Calculated properties

Sn₃Si₃C₄Ge₂ (space group Cm), +2% biaxial strain in the (001) plane by GGA-PBEsol → density of states within about 0.4 eV of the Fermi level 0.124 states/eV per atom, energy relative to the unstrained cell 7.840 meV/atom, mean in-plane stress, positive in tension 3.900 GPa
ZrNbTi₂O₈ (space group C222) by revPBE (remark: doubtful) → density of states within about 0.4 eV of the Fermi level 0.353 states/eV per atom, spin polarisation near the Fermi level 34.76 %
ordered Ta₀.₃₇₅Nb₀.₆₂₅N (space group Pm), at 16 GPa by GGA-PBE → density of states within about 0.4 eV of the Fermi level 0.188 states/eV per atom
Hf₃ZrNb₂N₆ (space group P3m1), +1.2% biaxial strain in the (0001) plane by GGA-PBE → density of states within about 0.4 eV of the Fermi level 0.397 states/eV per atom, mean in-plane stress, positive in tension 4.832 GPa
NbMnFe₄ (space group P6̄m2), +2% biaxial strain in the (0001) plane by GGA-PBE → density of states within about 0.4 eV of the Fermi level 0.998 states/eV per atom, spin polarisation near the Fermi level 2.31 %, largest spin moment on one atom 3.361 μB, energy relative to the unstrained cell 9.673 meV/atom, mean in-plane stress, positive in tension 6.112 GPa
Au5Hg (space group P3m1) by DFT-LDA → density of states within about 0.4 eV of the Fermi level 0.305 states/eV per atom
Nb2MnCo3 (space group P63/mmc) by GGA-PBEsol → density of states within about 0.4 eV of the Fermi level 1.299 states/eV per atom, spin polarisation near the Fermi level 4.18 %, largest spin moment on one atom 0.946 μB
VPt₃S₈ (space group P2/m), on the lattice of VPt3Se8 by DFT-LDA → density of states within about 0.4 eV of the Fermi level 0.405 states/eV per atom, spin polarisation near the Fermi level 60.00 %, largest spin moment on one atom 1.279 μB
Ru₂PtAg (space group P3m1), at 4 GPa by LDA (VWN) → density of states within about 0.4 eV of the Fermi level 0.690 states/eV per atom
NiAl₅ (space group R3̄c) by r2SCAN+rVV10 → density of states within about 0.4 eV of the Fermi level 0.421 states/eV per atom
La2Ni7 (space group R-3m), +2% biaxial strain in the (0001) plane by GGA-PBEsol → density of states within about 0.4 eV of the Fermi level 0.943 states/eV per atom, energy relative to the unstrained cell 7.612 meV/atom, mean in-plane stress, positive in tension 4.332 GPa
Cu3S2Se (space group P-6m2), -2.4% uniaxial strain along [0001] by DFT-LDA → density of states within about 0.4 eV of the Fermi level 0.320 states/eV per atom, energy relative to the unstrained cell 5.176 meV/atom, uniaxial stress, positive in tension -4.057 GPa
NbMo₃S₈ (space group Imm2), -2.4% uniaxial strain along [100], other dimensions held by PBE+D3(BJ) (remark: doubtful) → density of states within about 0.4 eV of the Fermi level 0.245 states/eV per atom
Pb₂Si₂CGe₃ (space group Cmm2) by DFT-LDA → density of states within about 0.4 eV of the Fermi level 0.100 states/eV per atom
MnFe₂ (space group C2/m), -2.25% uniaxial strain along [100], other dimensions held by vdW-DF-cx (remark: doubtful) → density of states within about 0.4 eV of the Fermi level 1.252 states/eV per atom, largest spin moment on one atom 1.253 μB
Nb₄FeSi (space group P4/mcc) by GGA-PBE → density of states within about 0.4 eV of the Fermi level 1.047 states/eV per atom